Calculated properties

Within r²SCAN+D3(BJ), tetragonal CS$_{2}$ (P4$_{2}$/mnm) (at 4 GPa) is found to have an effective mass of electrons of 0.77 m_0.
Within r2SCAN, tetragonal intermetallic Np$_{2}$Rh$_{2}$Sn (P4/mbm) is found to have a mean density of states in a window of roughly ±0.2 eV centred on E$_{F}$ of 0.905 states/eV per atom, a DOS spin polarization near E$_{F}$ of 49.49 % and a highest spin magnetic moment among all atomic sites of 3.321 μ_B.
Within SOGGA, NbCr6Ge6 (P6/mmm) is found to have a formation energy from the elements of -0.21 eV per atom.
Within r2SCAN, monoclinic strontium chromium oxide (SrCr$_{2}$O$_{5}$) (P2$_{1}$/m) (on the lattice of SrV2O5) is found to have a net magnetization of 0.05 Bohr magnetons per atom.